First-principles data

## WRuNiSi3 in R3m
DFT (PBEsol) results
formation energy from the elements: -0.2 eV per atom

## SnPb2I6 in R-3m, #166
DFT (r2SCAN) results
calculated smallest direct gap: 2.307 eV

## Nb13LiO33 in C2/m, #12, +1.5% [100]/[010] shear strain
hybrid DFT (HSE06) results
shear stress: 0.256 GPa

## Pb2TiBiSe6 in R-3, -1% biaxial strain in the (0001) plane
SevenNet-l3i5 (machine-learned potential) results
total energy per atom referenced to zero strain: 0.609 meV per atom
average in-plane stress (σ_xx + σ_yy)/2 (tensile > 0): -0.349 GPa

## NbHfCSb in P-3m1, #164
SOGGA results
formation energy from the elements: -0.7 eV per atom

## kyanite (Al2SiO5), -0.8% [100] uniaxial strain
PET-OMAD-S (machine-learned potential) results
total energy per atom referenced to zero strain: 0.619 meV per atom
uniaxial tensile stress (negative in compression): -2.684 GPa

## AlZr2O in P6_3/mmc, #194
PBEsol+U results
volume: 16 Å³ per atom

## TiTaCo4Pt2 in Pmm2
DFT (LDA) results
remark: doubtful
formation energy from the elements: -0.5 eV per atom

## Ag3Na3As2 in R-3m, #166
DFT (PBEsol) results
k (193 nm): 1.571

## YScAl4N6 in Pm, +2.4% uniaxial strain along [001], other dimensions held
DFT (PBEsol) results
mean nearest-neighbour distance: 2.094 Å
shortest bond length from Al to its first coordination sphere: 2.018 Å
largest Al–ligand distance in the first coordination shell: 2.303 Å

## WTa2N3 in P3, #143
vdW-DF-cx results
D(E) averaged from about 0.4 eV below to about 0.4 eV above E_F: 0.430 states/eV per atom

## Cu2AgCo in Pmm2, #25
SevenNet-0 (machine-learned potential) results
volume: 13 Å³ per atom

## SnLi2F6 in R3, #146, lattice fixed to that of Li2PbF6
PET-MAD-S 1.6 (machine-learned potential) results
bulk modulus K: 27 GPa

## SnCa2Sr4GeSe8 in C2/m, #12, +1.2% [001]/[010] shear strain
MACE-MPA-0 (machine-learned potential) results
total energy per atom referenced to zero strain: 0.562 meV per atom
shear stress: 0.522 GPa

## CdLi2SiTe4 in I-42m, #121
DFT (LDA) results
remark: doubtful: it includes the strain energy of another functional's geometry
formation energy from the elements: -0.5 eV per atom

## AlRuCrHf in F-43m, #216, +0.8% (111) biaxial strain
r²SCAN+SOC results
maximum local spin moment: 3.253 μB
magnitude of the largest atomic orbital magnetic moment: 0.033 μB

## Zn3Au4Ti in I4_1/amd, #141
DFT (PBEsol) results
density ρ: 13.67 g/cm3
mean nearest-neighbour distance: 2.720 Å
a-axis lattice constant: 6.187 Å
c: 13.10 Å

## C5H10N2NiO8 in P-1, #2, 2 GPa
DFT (LDA) results
magnetization M: 0.1 μB per atom

## Au2Nb3 in I4/mmm, #139, +1.5% [001] uniaxial strain
DFT (PBEsol) results
D(E) averaged from about 0.2 eV below to about 0.2 eV above E_F: 0.686 states/eV per atom
total energy per atom referenced to zero strain: 2.232 meV per atom
uniaxial tensile stress (negative in compression): 2.667 GPa

## SnGe4Se2Te3 in R3m, #160
PET-MAD-S 1.6 (machine-learned potential) results
remark: doubtful: it relaxed to a cell whose proportions differ from the given one's by over 8%
volume: 27 Å³ per atom

## Se2S in P1
DFT (LDA) results
calculated energy gap: 1.3 eV

## Al4Rh5Ti3 in Pmm2, #25
DFT (PBEsol) results
D(E) averaged from about 0.4 eV below to about 0.4 eV above E_F: 0.593 states/eV per atom

## Bi2AuS3F in P2_1/m, #11
DFT (PBEsol) results
calculated energy gap: 0.0 eV

## SnCdP2 chalcopyrite, +3.6% [110]/[001] shear strain
DFT (r2SCAN) results
reciprocal of the direction-averaged inverse hole effective mass: 0.154 mₑ
total energy per atom referenced to zero strain: 4.487 meV per atom
shear stress: 1.562 GPa